* titanium platinum silicide (TiPtSi<sub>2</sub>) (Pmn2<sub>1</sub>), (100) face, 4.0 Å thick film: GGA-PBE density of states within about 0.2 eV of the Fermi level 0.602 states/eV per atom
* Ru-Ir compound Ru<sub>2</sub>Ir (P-3m1), (0001) face, 19.7 Å thick film: GGA-PBEsol density of states within about 0.2 eV of the Fermi level 1.105 states/eV per atom
* RhNiAl2 (P4/mmm), (110) surface, 8.3 Å film: optB88-vdW density of states within about 0.2 eV of the Fermi level 0.392 states/eV per atom
* bismuth antimonide (BiSb<sub>3</sub>) (R3m), (11-20) face, 4.4 Å thick film: GGA-PBEsol density of states within about 0.2 eV of the Fermi level 0.294 states/eV per atom
* Au-Sn compound AuSn, (10-10) slab, thickness ~12 Å, Ag replacing the outermost Sn atoms: GGA-PBE (remark: doubtful) density of states within about 0.2 eV of the Fermi level 0.374 states/eV per atom
* Be-Mn compound Be<sub>3</sub>Mn (Pm-3m): GGA-PBEsol density of states within about 0.2 eV of the Fermi level 0.473 states/eV per atom, mean Fermi velocity 3.185 10⁵ m/s, spin polarisation near the Fermi level 48.97 %, largest spin moment on one atom 0.977 μB
* Mn-Fe-Ni compound MnFeNi (P3m1), (11-20) face, 3.6 Å thick film: GGA-PBEsol (remark: doubtful) density of states within about 0.2 eV of the Fermi level 1.051 states/eV per atom, spin polarisation near the Fermi level -21.67 %, largest spin moment on one atom 3.465 μB
* Li2AlGa2As (P3m1), (11-20) surface, 6.4 Å film: GGA-PBEsol density of states within about 0.2 eV of the Fermi level 0.375 states/eV per atom
* TaMoCN (11-20) (P-6m2), 10.8 Å thick film: GGA-PBEsol density of states within about 0.2 eV of the Fermi level 0.460 states/eV per atom
* MoPt, (001) film, about 10 Å thick ({10-10} on the underlying hexagonal axes), with Ge for the outermost Pt: optB86b-vdW density of states within about 0.2 eV of the Fermi level 0.686 states/eV per atom
* Mg-Ag-Zn compound Mg<sub>2</sub>AgZn (Fm-3m), (110) face, 9.4 Å thick film: r²SCAN density of states within about 0.2 eV of the Fermi level 0.336 states/eV per atom
* nickel boride (Ni<sub>2</sub>B) (I4/mcm): r²SCAN density of states within about 0.2 eV of the Fermi level 0.579 states/eV per atom